r2SCAN predicts that an In atom (neighbours O at 2.01, 2.03, 2.12 and 2.12 Å; nearest metal In at 3.02 Å; 2.21 Å from the defect) at an O vacancy (charge +1; the missing O was bonded to 2 In and 1 Ga; nearest metals In at 2.1 Å, In at 2.2 Å, Ga at 3.0 Å, In at 3.2 Å and Ga at 3.5 Å) in InGaZnO4 in the amorphous state (remark: not checked against measurements; a learned potential made the glass; it may ionize in a larger cell; this method's Ga and In couplings were 30 to 70% too small in two measured radicals; the isotropic part lacks core polarization; this form is never the stable one in HSE06) has an isotropic ¹¹⁵In HFCC of 444 MHz, a smallest-magnitude principal value of the ¹¹⁵In hyperfine tensor of 426 MHz, a principal ¹¹⁵In hyperfine coupling constant of intermediate magnitude of 428 MHz and a principal hyperfine parameter Aii of ¹¹⁵In (largest in magnitude) of 480 MHz.